First-principles data

crystal	symmetry	case	theory	shortest Ar-N distance [Å]	shortest Ar-Ta distance [Å]	distance of Ar from the nearest ideal Ta site (a vacated one) [Å]
TaN	P-62m	Ar trapped at a vacancy of Ta, the lowest of the inequivalent Ta sites, Ar next to 3 N and 1 Ta	DFT (r2SCAN)	2.39	2.55	0.49